First-principles data

trigonal GaGeO$_{3}$ (P$\bar{3}$1m) was studied in hybrid DFT (HSE06), where its computed E$_{g}$ equals 3.93 eV.
As measured, SrPt2Bi2 (CaBe2Ge2 type, P4/nmm) has a band gap of 0 eV (a metal, no gap). monoclinic SrPt$_{2}$Bi$_{2}$ (P2$_{1}$/m) was studied in r2SCAN+rVV10, where its computed E$_{g}$ equals 0.00 eV.
Within DFT (r2SCAN), TiNb2C2 (R-3m) is found to have a computed E$_{g}$ of 0.00 eV.
Within hybrid DFT (HSE06), monoclinic BaSiS$_{3}$ (P2$_{1}$/c) is found to have a computed E$_{g}$ of 3.91 eV.
Within DFT (r2SCAN), Ni2Rh (Cmcm) is found to have a computed E$_{g}$ of 0.00 eV.
rhombohedral CrTiN$_{2}$ (R$\bar{3}$m) was studied in DFT (r2SCAN), where its computed E$_{g}$ equals 0.00 eV.
Within hybrid DFT (HSE06), trigonal barium zinc oxide (BaZnO$_{2}$) (P3$_{1}$21) is found to have a computed E$_{g}$ of 3.94 eV.
When BeTe (F-43m) is measured, the band gap is 2.8 eV. Within hybrid DFT (HSE06), cubic beryllium telluride (BeTe) (F$\bar{4}$3m) is found to have a computed E$_{g}$ of 2.70 eV.
tetragonal Ba$_{4}$ZrTi$_{3}$O$_{12}$ (I4mm) was studied in evGW0, where its computed E$_{g}$ equals 4.16 eV.
Within hybrid DFT (HSE06), trigonal CaZn$_{2}$As$_{2}$ (P$\bar{3}$m1) is found to have a computed E$_{g}$ of 1.29 eV.
monoclinic SrYF$_{5}$ (C2/c) was studied in DFT (r2SCAN), where its computed E$_{g}$ equals 8.04 eV.
Within DFT (r2SCAN), orthorhombic TiGe (Pnma) is found to have a computed E$_{g}$ of 0.00 eV.
orthorhombic ordered Nb$_{5}$Sn$_{1.5}$Ge$_{1.5}$ (Fmm2) was studied in DFT (r2SCAN), where its computed E$_{g}$ equals 0.00 eV.
Within hybrid DFT (HSE06), Mg2Ge2AsP3 (C2) is found to have a computed E$_{g}$ of 2.03 eV.
Within DFT (r2SCAN), monoclinic Sc$_{5}$O$_{2}$ (C2/c) is found to have a computed E$_{g}$ of 0.00 eV.
Y6Cu2In (Immm) was studied in DFT (r2SCAN), where its computed E$_{g}$ equals 0.00 eV.
Within hybrid DFT (HSE06), Mg2ZnS3 (Cmc21) is found to have a computed E$_{g}$ of 4.23 eV.
Within hybrid DFT (HSE06), Ca4OS3 (Pmn21) is found to have a computed E$_{g}$ of 3.90 eV.
Within DFT (r2SCAN), monoclinic TiSi$_{2}$O$_{6}$ (C2/c) is found to have a computed E$_{g}$ of 3.88 eV.
Within hybrid DFT (HSE06), tetragonal ordered CdTe$_{0.25}$S$_{0.75}$ (I$\bar{4}$2m) is found to have a computed E$_{g}$ of 1.78 eV.
Within hybrid DFT (HSE06), monoclinic Mg$_{3}$Ga$_{2}$Se$_{6}$ (C2) is found to have a computed E$_{g}$ of 2.53 eV.
When Sc2Se3 (Fddd) is measured, the band gap is 2.13 eV. orthorhombic scandium sesquiselenide (Sc$_{2}$Se$_{3}$) (Fddd) was studied in DD-RSH-CAM with spin-orbit coupling, where its computed E$_{g}$ equals 1.56 eV.
Within hybrid DFT (HSE06), BaAs2P (C2/m) is found to have a computed E$_{g}$ of 0.34 eV.
Within DFT (r2SCAN), TiTaC2 (R-3m) is found to have a computed E$_{g}$ of 0.00 eV.